DFT results

## amorphous InGaZnO4 (cooled at 270 K/ps), Ga atom (neighbours O at 1.80, 1.83 and 1.90 Å; H at 1.58 Å; nearest metal In at 2.95 Å; 1.58 Å from the defect) at an O vacancy holding one H (charge +1; as H on metal; the missing O was bonded to 2 In and 1 Ga; nearest metals Ga at 1.9 Å, In at 2.1 Å, In at 2.5 Å, Ga at 3.5 Å and In at 3.5 Å)
HSE06 on r2SCAN geometries results
remark: such values missed their lab check; a learned potential made the glass
quadrupole coupling C_Q of ⁷¹Ga: 26.4 MHz
field-gradient asymmetry η: 0.39